Calculated properties

PBEsol ΔSCF on r2SCAN+rVV10 geometries gives a surface As atom (bonded to 3 Ga, and to Ti of the adsorbate; 0.2 Å below the adsorbate-free surface's top heavy atom) beside intact adsorbed Ti(NMe2)4 on clean GaAs(110) slab (adsorbed at an areal density of 0.74/nm²) (remark: its lab check passed, but had no case like this; its calibration, in a metal, may not carry over) an As 3d5/2 binding energy (referenced to the vacuum level of the adsorbate-free surface, calibrated to one measured line) of 45.32 eV.